According to DD-PBE0 on HSE06 geometries, interstitial Be in diamond cubic Si [Fd-3m] (charge +1, spin 1/2, about D3d symmetry, nucleus: Si with 4 Si at 2.35 to 2.36 Å, 3.56 Å from the atom with the most spin, mean of 6 alike) has a net spin on the atom (in its Voronoi cell) of 0.021 electrons.
At the DFT-HSE06 level, the fluorine-beryllium pair (F<sub>i</sub>–Be<sub>Si</sub>) in 4H-silicon carbide (4H polytype, charge 0, spin 1/2, on the hexagonal site of Si, about Cs symmetry, nucleus: Si with 4 C at 1.84 to 1.89 Å, 1.84 Å from the atom with the most spin) shows a net spin on the atom (in its Voronoi cell) of 0.010 electrons, a net s spin on the atom (in its PAW sphere) of -0.003 electrons, a net p spin on the atom (in its PAW sphere) of -0.007 electrons and a net d spin on the atom (in its PAW sphere) of 0.013 electrons.
At the DD-PBE0 on HSE06 geometries level, the hydrogen-indium pair (H<sub>i</sub>–In<sub>Hf</sub>) in monoclinic hafnia (charge -1, spin 1/2, about C1 symmetry, nucleus: Hf with 7 O at 2.05 to 2.23 Å, 3.35 Å from the atom with the most spin) (remark: this charge is never the stable one) shows a net spin on the atom (in its Voronoi cell) of 0.032 electrons.
According to DFT-HSE06, the sulfur-hafnium pair (SN–HfAl) in wurtzite aluminum nitride (charge +1, spin 1/2, about Cs symmetry, nucleus: Hf with 4 N at 2.03 to 2.40 Å and 1 S at 2.41 Å, part of the defect and with the most spin) has a net spin on the atom (in its Voronoi cell) of 0.510 electrons, a net s spin on the atom (in its PAW sphere) of 0.002 electrons, a net p spin on the atom (in its PAW sphere) of 0.003 electrons and a net d spin on the atom (in its PAW sphere) of 0.421 electrons.
At the DFT-HSE06 level, the vacancy-tantalum pair (VO–TaZr) in m-zirconium dioxide (charge 0, spin 1/2, on the O site with 4 Zr at a mean 2.21 Å, about C1 symmetry, nucleus: Ta with 6 O at 2.03 to 2.22 Å, part of the defect and with the most spin) shows a net spin on the atom (in its Voronoi cell) of 0.618 electrons, a net s spin on the atom (in its PAW sphere) of 0.091 electrons, a net p spin on the atom (in its PAW sphere) of 0.002 electrons, a net d spin on the atom (in its PAW sphere) of 0.548 electrons and a net f spin on the atom (in its PAW sphere) of 0.001 electrons.